RbTaO3 (R-3) by DFT-PBEsol → elastic-constant Debye temperature T_D 300.6 K
trigonal Rh9V2Hf (P-3m1) by DFT-r2SCAN → V/N 14 A^3/atom
rhombohedral Ru2Mo3Cr (R-3m), +1.2% biaxial strain in the (11-20) plane by r2SCAN+SOC → V/N 15 A^3/atom
monoclinic SnHfZn2O6 (P21/c) by MACE-MPA-0 (machine-learned potential) → bulk modulus K 177 GPa
CaGaAlSe2S2 (P21), +1.6% biaxial strain in the (010) plane by DFT-r2SCAN → lowest optical phonon frequency at Γ (imaginary shown as negative) 38.34 cm⁻¹, ε_∞ (isotropic average) 4.955, n_avg (long-wavelength limit, mean over directions) 2.226
orthorhombic Zn2Cd2MgSe5 (Imm2) by DFT-PBEsol → bulk modulus K 56 GPa
C15 ZrCo2 (Fd-3m), +1.6% uniaxial strain along [001], other dimensions held by DFT-PBEsol → phonon-limited in-plane resistivity ρ_ab at 300 K 46.03 μΩ·cm, phonon resistivity ρ_ph parallel to c at T = 300 K 44.66 μΩ·cm, electron-phonon coupling strength λ 0.541, mean free path l_e of conduction electrons at 300 K 2.081 nm
cubic BAs, +1.8% shear strain between [110] and [001] by DFT-HSE06 → computed energy gap 1.8 eV; vs lab value: unstrained BAs (F-43m): band gap = 1.8 eV (approximate value)
half-Heusler SnPdZr by DFT-r2SCAN → lowest optical phonon frequency at Γ (imaginary shown as negative) 173.3 cm⁻¹
Pd5Ni (P4/mmm) by SevenNet-0 (machine-learned potential) → polycrystalline shear modulus in the Voigt-Reuss-Hill approximation 50.37 GPa, isotropic Young's modulus in the Voigt–Reuss–Hill (VRH) scheme 137.3 GPa, elastic modulus C11 258.8 GPa, elastic modulus C12 87.57 GPa, elastic modulus C13 155.8 GPa, elastic modulus C33 191.7 GPa
CrB-type CaSi by DFT-r2SCAN → maximum distance from Si to its first-shell neighbors 2.442 Å
chalcopyrite GaCuS2 by DFT-HSE06 → D_calc 4.324 g cm⁻³, average nearest-neighbour interatomic distance 2.301 Å, a-axis lattice constant 5.365 Å, lattice parameter c 10.53 Å, mean bond length at the S site for 4-fold coordination 2.309 Å; vs lab value: density = 4.37 g/cm³ (gallite, X-ray density), a = 5.349, c = 10.47 Å (chalcopyrite)
rhombohedral Zn3AuMg2 (R-3m) by DFT-r2SCAN → V/N 17 A^3/atom
tetragonal AuSrBa2 (P4/mmm) by DFT (LDA) → DOS within ~0.2 eV of E_F 0.854 states/eV per atom, average v_F 3.417 10⁵ m/s, orientationally averaged unscreened plasma frequency 3.064 eV, ab-plane unscreened plasma frequency 3.257 eV, free-carrier plasma energy in the c direction 2.636 eV, ⟨ρλ⟩ (orientational average) 22.82 10⁻¹⁶ Ω m²
monoclinic AuGeAs2 (C2/m), at 20 GPa by DFT-r2SCAN → maximum distance from Ge to its first-shell neighbors 2.591 Å, dilatation ΔV/V -16.53 %
orthorhombic Al4PAsSb2 (Pmm2) by DFT (LDA) → directional harmonic mean hole mass ⟨1/m_h*⟩⁻¹ 0.231 m₀
BaMgB2O5 (C2), +0.5% biaxial strain in the (100) plane by HSE12s → V/N 13 A^3/atom
VNi (P21/m) by CHGNet 0.3.0 (machine-learned potential) → V/N 12 A^3/atom
CuAl4 (R-3m) by EAM (force field) → elastic modulus C44 29.84 GPa, ν_H 0.336, polycrystalline longitudinal sound velocity 5.969 km/s, transverse elastic wave velocity in the polycrystal 2.967 km/s, elastic-constant Debye temperature T_D 395.5 K
orthorhombic CdAuCsSe2 (Cmme), -1.5% biaxial strain in the (001) plane by DFT-PBEsol → E_strained − E_unstrained 1.082 meV per atom, half-trace of the in-plane stress tensor (compression negative) -0.397 GPa
trigonal Pb7Ge4Si (P3m1) by DFT-PBEsol → DOS within ~0.4 eV of E_F 0.403 states/eV per atom
hexagonal RhBa (P63/mmc) by DFT-PBEsol → elastic modulus C13 36.89 GPa, elastic modulus C33 152.5 GPa, elastic modulus C44 9.61 GPa, ν_H 0.360, polycrystalline longitudinal sound velocity 3.273 km/s, transverse elastic wave velocity in the polycrystal 1.532 km/s
fergusonite LuNbO4 (C2/c) by MACE-MPA-0 (machine-learned potential) → heat of formation -3.3 eV per atom
monoclinic Ag3Cs2H5 (C2/m), on the lattice of Cs2Na3H5 by DD-r2SCANH → computed energy gap 2.3 eV
hexagonal Ta2P (P-62m) by PET-OMat-S (machine-learned potential) → elastic modulus C44 117.9 GPa, ν_H 0.314, polycrystalline longitudinal sound velocity 4.908 km/s, transverse elastic wave velocity in the polycrystal 2.556 km/s, elastic-constant Debye temperature T_D 339.5 K
tetragonal Ga2InP3 (I-4m2), -2.4% biaxial strain in the (001) plane by DFT-r2SCAN → V/N 21 A^3/atom
triclinic GaRbF3 (P-1) by DFT-PBEsol → ε_∞ (isotropic average) 2.243, n_avg (long-wavelength limit, mean over directions) 1.498
Sr2CdSi (Amm2) by HSEsol → lowest optical phonon frequency at Γ (imaginary shown as negative) 81.79 cm⁻¹
monoclinic PtSr3Ba2 (C2/m) by DFT-PBEsol (remark: doubtful: it relaxed to a cell whose proportions differ from the given one's by over 8%) → V/N 47 A^3/atom
cubic IrNaCs2F6 (Fm-3m) by DFT (LDA) → V/N 15 A^3/atom
trigonal RuHfI6 (P-31m) by r2SCAN+D3(BJ) (remark: without LO-TO splitting) → top zone-centre optical mode 198 cm⁻¹
cubic CsPN2 (Fd-3m) by DFT-PBEsol (remark: doubtful) → heat of formation -0.6 eV per atom